Q: What does B3LYP-D4/C-PCM with 12 explicit outer waters give for [Sr(OH)2(H2O)6](aq) (square antiprismatic, spin multiplicity 1)?
A: The average Sr–O distance to the hydroxo ligands is 2.552 angstrom, the mean Sr–O(water) bond distance is 2.712 angstrom, the mean number of solute–H···OH₂ hydrogen bonds to the outer waters is 10.5 and the mean count of accepted hydrogen bonds from outer-sphere water is 8.